Calculated properties

When a Si atom (bonded to 2 O at 1.59 to 1.60 Å, 1 H at 1.65 Å and 1 Si at 2.30 Å; bonded to the added H; 0.2 Å into the Si from the Si/SiO2 interface at the channel's upper face) at interstitial H (charge +1; 0.9 Å into the Si from the Si/SiO2 interface at the channel's upper face) in a stack of HfO2/SiO2 on Si(001) is calculated with HSE06 hybrid DFT (remark: one small model of the interface), the silicon partial atomic charge (IAO scheme, ground state) is 1.29 e.
We ran optB88-vdW//rev-vdW-DF2 on the elementary step Al(CH3)3* → Al(CH3)2* + CH3* on the Al/Sc termination of Al3Sc(111) in the presence of 10.3 preadsorbed Sc atoms/nm² (in-plane cell area 1.16 nm²) (remark: this method puts whole depositions too far uphill; the surface itself rearranges; the program warned about an electronic state) and found that its Δ_rE for separately adsorbed species is -0.15 eV.
We ran PBEsol on HSE06 geometries on a nearest-neighbor Al_Si–P_Si pair in zircon-type HfSiO4 (charge +1, spin 1/2, about Cs symmetry, nucleus: P with 4 O at 1.54 Å, part of the defect, 5.23 Å from the atom with the most spin) (remark: the isotropic part lacks core polarization; in a test radical the isotropic part was over 25% off the all-electron value) and found that its ³¹P Fermi contact hyperfine constant is -0.69 MHz and its anisotropic part of the ³¹P hyperfine tensor, (A∥ − a_iso)/2 is 0.16 MHz.
When Ir on Si's site in 4H-SiC (space group P63mc) (4H polytype, charge -1, spin 1, on the hexagonal site of Si, about Cs symmetry, nucleus: C with 4 Si at 1.87 to 1.89 Å, 4.77 Å from the atom with the most spin, mean of 2 alike) is calculated with PBEsol on HSE06 geometries (remark: the ground state is unsure), the ¹³C Fermi contact term a is 13.3 MHz, the dipolar ¹³C hyperfine coupling constant T (A∥ = a_iso + 2T) is 0.90 MHz and the Voronoi spin population of the atom is 0.021 electrons.
When Y substituting for Hf at the 180° domain wall on (010) in ferroelectric orthorhombic (Pca2_1) Hf0.5Zr0.5O2 (tetragonal pattern retained, polar layers in registry, alternating cation planes along c, -1% biaxial strain perpendicular to the polar axis, charge state -1, defect at fractional (0, 0, 0) of the non-polar parent, 53 Å² of wall area per defect, wall motion with oxygen remaining inside its cation tetrahedron) is calculated with PBEsol on r2SCAN+rVV10 geometries (remark: not checked against measurements), the energy barrier for moving the defect-free domain wall over the same wall area is 0.080 eV.
We ran r2SCAN+rVV10//rev-vdW-DF2 on the reaction Ir(C2H4)2(acac)* → Ir(CH3C(O)CC(CH3)O)(C2H4)2* + H* on Ir(211) precovered with 4.4 Al per nm² (1.82 nm² cell, acac: acetylacetonate) (remark: the same calculation in rev-vdW-DF2 missed its lab check on clean surfaces' barriers; the barrier may be far too high, as the path may not begin at the reactant's lowest pose; the clean surface's value is doubtful) and found that its coverage-induced shift of the transition-state energy from its clean-surface value, both relative to the gas phase is -0.59 eV.
When Si–O bond breaking in SiF3-OHf(OH)3 (a cluster representing hafnium silicate) via H3O⁺-assisted hydrolysis in water (explicit solvation by 3 further H2O, 1 mol dm⁻³ etchant, by an associative mechanism) is calculated with ωB97M-V/SMD//B3LYP-D4 (remark: this method missed its lab check; includes the metal's uptake of water; the metal may hold too few waters; forms with a further bridge, which can be much lower, were left out), the Gibbs energy change ΔG for forming the prereaction complex from the separated reactants at 25 °C is -56.4 kJ/mol, the G_rel of the Si–O bond-forming, H-transfer transition state TS1 (25 °C, zero at separated reactants) is -35.8 kJ/mol, the Gibbs free energy of the first intermediate (adduct) relative to the separated reactants at 25 °C is -49.3 kJ/mol, the Gibbs free energy change from the isolated reactants to the second transition state (involving 2 H transfers) at 25 °C is -10.8 kJ/mol, the ΔG(IM2) relative to isolated reactants (adduct, T = 25 °C) is -35.9 kJ/mol and the Gibbs energy ΔG of the Si–O bond-breaking transition state TS3 at 25 °C referenced to infinitely separated reactants is -20.0 kJ/mol.
We ran ωB97M-V//ωB97X-D3(BJ) on Ta(CH3)3Cl2 + CH3C(O)OH → Ta(CH3C(O)O)(CH3)2Cl2 + CH4 (protonolysis, gas phase) (remark: this method missed its lab check on activation energies) and found that its enthalpy of activation at 298 K (singlet pathway, from separated reactants) is -3.6 kJ/mol.
When gaseous Cu(dmae)2⁺ (singlet, cation of: bis(2-dimethylaminoethoxo)copper) is calculated with ωB97X-D3(BJ), the Cu Hirshfeld charge is 0.68 e and the Hirshfeld charge on each 2-dimethylaminoethoxo ligand is 0.16 e.
When a nearest-neighbor La_Hf–Y_Hf pair in polar orthorhombic HfO2 (space group Pca21) (charge -1, spin 1/2, about C1 symmetry, nucleus: O with 1 Hf at 2.06 Å, 1 O at 2.12 Å, 1 Y at 2.23 Å and 1 La at 2.29 Å, with the most spin) is calculated with DD-PBE0 on HSE06 geometries (remark: this charge is never the stable one; the electron may be partly the host's own), the a_iso(¹⁷O) is -52.9 MHz, the A_dip(¹⁷O) (A∥ = A_iso + 2A_dip) is -89.9 MHz, the quadrupolar coupling constant χ of oxygen-17 is -9.53 MHz and the Voronoi spin population of the atom is 0.549 electrons.
When a neutral N atom on Si's site in clean Si(001)-(2×1) with its surface layer replaced by P (A = 2.36 nm² per surface cell) is calculated with rev-vdW-DF2//r2SCAN+rVV10 (remark: r2SCAN+rVV10 missed its lab check; includes a rearrangement of the surface; the dopant has lost some of that site's bonds), the segregation energy from the ninth to the second atomic layer, negative if favourable is -0.04 eV and the ΔE_seg (L9 → L3, trough site between dimer rows), <0 favourable is 0.31 eV.
When O diffusing outward at the Mo/Si-terminated (110) surface of MoSi2 in its tetragonal form (1.9 × 10¹⁴ O atoms/cm², migration from the most favorable site 2.15–4.3 Å deep to the most favorable one no deeper than 2.15 Å) is calculated with rev-vdW-DF2 (remark: not checked against measurements), the zero-point-exclusive overall barrier height is 0.81 eV, the ZPE correction to E_a is -0.04 eV and the pre-exponential factor k_0 of the rate coefficient at 300 °C is 1.1e+13 s⁻¹.
We ran r2SCAN with a full core hole on an O atom (of a hydroxyl; neighbours In at 2.19 Å (which has 6 O), In at 2.32 Å (6 O), In at 2.43 Å (7 O); H at 0.976 Å; 0.98 Å from the defect) at interstitial H (charge +1; as a hydroxyl; nearest metals In at 2.4 Å, In at 2.7 Å, In at 2.7 Å, In at 2.8 Å and In at 2.8 Å) in amorphous In2O3 (1 eV broadening, energies calibrated against the measured ZnO peak) (remark: such values missed their lab check; a learned potential made the glass) and found that its leading-edge position of the O K-edge XAS at σ_abs = 0.25 Mb is 533.06 eV, its normalized first moment of the O K-edge XAS spectrum over 528–548 eV is 539.19 eV, its energy position of peak 1 of 3 in the O K-edge X-ray absorption near-edge structure is 534.9 eV, its O K-edge absorption peak energy (2nd of 3 peaks) is 538.8 eV and its O K-edge XANES peak position (peak 3 of 3) is 546.2 eV.
We ran HSE06 hybrid DFT on Sb on Ga's site in zinc-blende GaSb (space group F-43m) (in its lowest form at each charge) (remark: not checked against measurements) and found that its hydrostatic strain-induced shift in formation energy for charge state q = 0 at ΔV/V = -1.5% is 122 meV, its ΔE_form (-2% biaxial strain, (001) plane, q = 0) is 164 meV, its formation energy change ΔE_form of the defect in charge state 0 (uniaxial stress ∥ [110], -1% strain) is 35 meV and its formation energy change ΔE_form of the defect in charge state 0 (uniaxial stress ∥ [110], +1% strain) is -57 meV.
When Al on Si's site next to interstitial H in ZrSiO4 (space group I41/amd) (charge +1, spin 1/2, about C1 symmetry, nucleus: H with 1 O at 0.98 Å and 1 Zr at 2.53 Å, part of the defect, 2.53 Å from the atom with the most spin) is calculated with DD-PBE0 on HSE06 geometries, the ¹H Fermi contact coupling is 0.46 MHz, the electron–nuclear dipolar coupling A_dip of ¹H (A∥ = A_iso + 2A_dip) is 3.83 MHz and the Voronoi spin population of the atom is 0.000 electrons.
We ran ωB97X-D3(BJ) on the reactant complex of the gas-phase reaction HfCp2Cl2 + SiH(OSiH3)3 → HfHCpCl2 + Si(OSiH3)3(cyclo[CHCHCHCHCH]) (singlet; second reactant: a molecular model of a hydride; surface modeled: silica) and found that its r(Hf–C) of the scissile bond is 2.48 Å, its MBO of the Hf–C bond that breaks in the reaction is 1.86, its r(Si–H) of the scissile bond is 1.47 Å, its MBO of the Si–H bond that breaks in the reaction is 0.95, its d(Hf–H) for the bond formed by the reaction is 3.75 Å and its Mayer bond order of the new Hf–H bond made by the reaction is 0.00.
When the band of the O-H stretch of OH bonded to two Al (the lower in wavenumber of 2 such; 3 modes per cell) at the reacting site before the step Ru(dmbd)(CO)3 → Ru(dmbd)(CO)2* + CO (dmbd = 2,3-dimethylbutadiene) on hydroxylated α-Al2O3(0001) (15.3 bridging OH/nm²) (in-plane cell area of 1.4 nm²) is calculated with r2SCAN+rVV10, the mean bond length ⟨r⟩ of the stretching bonds is 0.961 Å and the interatomic force constant along the bond axis, from the Cartesian Hessian is 49.2 eV/Å².
We ran HISS on V_La in rhombohedral LaAlO3 (total spin moment of 5 μB in the +2 charge state and 4 μB in the +1 charge state) (remark: this method missed its lab check) and found that its (+1/+2) charge transition level above the VBM is 0.66 eV and its (+1/+2) charge transition level below the CBM is 5.50 eV.
We ran HSE06-D3(BJ)//r2SCAN+rVV10 on the reaction PH2* + H* → PH* + H2(g) (elimination from an adsorbed fragment; the group's H leaves with the other site's H) at the two atoms of one dimer (Ge-PH2 and Ge-H) on otherwise hydrogen-covered germanium (001)-(2×1) surface (A = 2.56 nm² per surface cell) (remark: not checked against measurements; the path's product lies well above the lowest) and found that its E_b,rev referenced to the adsorbed products is 0.06 eV.
We ran a mean-field microkinetic model on optB88-vdW//rev-vdW-DF2 (worse than guessing on published processes) on thermal ALD of TiSi2 on Si-terminated C49-TiSi2(021) (axes a < c < b) from Ti(CH3)2Cp2, then SiHCl3, then H2 (doses: 10 Pa for 2 s then 100 Pa for 10 s then 100 Pa for 10 s, with 5 s purges) (remark: this model missed its lab check; the model has no sink for the precursor's carbon, so any that stays limits growth; some by-products' volatility is assumed; no growth of TiSi2, with solid SiC favoured; that may be false, as this functional puts deposition too far uphill) and found that its net growth per cycle (GPC) of Si at 100 °C is 0.00 atoms/nm², its net growth per cycle (GPC) of Ti at 100 °C is 0.00 atoms/nm², its net growth per cycle (GPC) of Si at 200 °C is -0.046 atoms/nm², its net growth per cycle (GPC) of Ti at 200 °C is -0.023 atoms/nm², its net growth per cycle (GPC) of Si at 300 °C is -0.20 atoms/nm² and its net growth per cycle (GPC) of Ti at 300 °C is -0.10 atoms/nm².
When the aqueous cleavage of the Si-H bond of SiH2(NH2)-H (a cluster model of hydrogen-rich nitride or polysilazane) by water (3 additional explicit water molecules, pure water, associative mechanism) is calculated with DLPNO-CCSD(T)/CBS//B3LYP-D4 plus ωB97M-V/SMD solvation (remark: this method missed its lab check; probably overstates the barrier, as another protonated group would leave first), the Gibbs free energy of activation ΔG‡ at 25 °C for the greatest climb from the reactants or any previously reached minimum is 109.5 kJ/mol and the log10 of the pseudo-first-order Eyring rate constant per bond in s⁻¹ at 25 °C in pure water is -6.4.
When gas-phase ligand exchange between SiH3N(CH3)2 and SiF4 to form SiH2FN(CH3)2 and SiHF3 is calculated with r2SCAN-D4//ωB97X-D3(BJ) (remark: not checked against measurements), the enthalpy change of the reaction at 298 K is -10.5 kJ/mol.
When the gas-phase dissociation AsH(NEtMe)2 → As(NEtMe)2 + H is calculated with B2GP-PLYP-D3(BJ)//ωB97X-D3(BJ) (remark: not checked against measurements), the bond cleavage energy at 0 K is 2.79 eV.
When a Zn atom (bonded to 4 O; 3.23 Å from the defect) at an O vacancy with one H 2.9 Å away (charge -1; as H on metal; the missing O was bonded to 4 Zn; the metals nearest to the vacant site are Zn at 1.5 Å, Zn at 1.6 Å, Zn at 1.8 Å, Zn at 2.3 Å and Zn at 3.2 Å) in amorphous InZnO_x (In/Zn = 1/2) is calculated with r2SCAN meta-GGA (remark: such values missed their lab check; a learned potential made the glass; it may ionize in a larger cell; metals trap two of the electrons, and in HSE06 such forms are almost never as stable as charge +1), the ⁶⁷Zn NMR quadrupolar coupling parameter C_Q is 35.2 MHz and the η_Q is 0.21.
We ran r2SCAN meta-GGA on substitutional F at the O site in a-InGaZnO with In:Ga:Zn = 1:3:6 (remark: a learned potential made the glass; not checked against measurements; a lower hop is often missed; one hop doesn't show how mobile it is) and found that its standard deviation across sites of the lowest single-hop activation energy of F, charge +1 is 0.50 eV.
When Zn-on-Al substitutional defect near the amorphous Al2O3/amorphous InGa3Zn2O8 heterointerface (site in the amorphous Al2O3 film, 5.2 Å off interface 1, CN = 6 (O)) is calculated with HSE06 hybrid DFT (remark: one site in one model; this method missed its lab check), the A_iso(17O) of the atom with the highest spin population, q = 0 is -42.7 MHz.
We ran DD-PBE0 + transition-state theory with r2SCAN prefactors on an O vacancy in amorphous In-Zn oxide (In:Zn = 1:1) (162-atom sample no. 3) (remark: a learned potential made the glass; not checked against measurements; corrected for the glass's own relaxation) and found that its activation energy for defect diffusion (charge +2, 100–400 °C) is 1.04 eV and its log10 of the diffusion pre-exponential factor D_0 in cm²/s, charge state +2, 100 to 400 °C is -2.6.
When an O atom (of a hydroxyl; neighbours Zn at 2.00 Å (which has 4 O), Zn at 2.06 Å (4 O), Zn at 2.11 Å (4 O); H at 0.987 Å; 0.99 Å from the defect) at interstitial H (charge +1; as a hydroxyl; nearest metals Zn at 2.4 Å, Zn at 2.4 Å, Zn at 2.7 Å, In at 2.8 Å and Ga at 2.9 Å) in InGaZnO4 in a low-density amorphous state at 5.24 g/cm³ is calculated with r2SCAN meta-GGA (remark: such values missed their lab check; a learned potential made the glass; includes a lasting rearrangement of the glass), the ¹⁷O quadrupole coupling constant (C_Q) is -4.84 MHz and the η_Q is 0.51.
When a Zn atom (with a share of the trapped electrons; neighbours O at 2.01, 2.09 and 2.11 Å; nearest metal Ga at 2.65 Å; 1.59 Å from the defect) at an O vacancy (charge 0; the missing O was bonded to 1 In, 1 Ga and 1 Zn; nearest metals Zn at 1.6 Å, Ga at 1.6 Å, In at 2.2 Å, Ga at 3.2 Å and Ga at 3.7 Å) in a-In–Ga–Zn–O with cation ratio In:Ga:Zn = 3:2:1 is calculated with r2SCAN ΔSCF (remark: not checked against measurements; a learned potential made the glass), the zinc 2p core-level binding energy minus its mean value in the film without defects is 0.12 eV.
We ran rev-vdW-DF2 on surface-bound atomic silicon on ruthenium (10-11) (silicon in the energetically favored site, area density 1.5 nm⁻²) and found that its height of the silicon atom over the uppermost atoms of the pristine surface is 1.28 Å, its shortest Si–Ru distance is 2.40 Å and its Bader effective charge of Si is 0.47 e.
When interstitial Mg in amorphous Ru50Ti50 (geometry-optimized from the largest cavities, site average) is calculated with RPBE on r2SCAN geometries (remark: the same calculation in r2SCAN missed its lab check; a learned potential made the glass; single hops understate the barrier to diffusion), the lowest single-hop migration barrier is 0.75 eV.
When C on O's site with added H near the interface of amorphous Al2O3 on amorphous InGaZnO4 (2.8 Å into the amorphous InGaZnO4 from interface 1) is calculated with HISS (remark: one site in one model; includes a wider rearrangement of the stack; an unsure charge correction; its depth differs with its charge; not checked against measurements), the binding energy of H relative to a free H atom (positive if bound), charge state +4 before and after binding is 1.25 eV.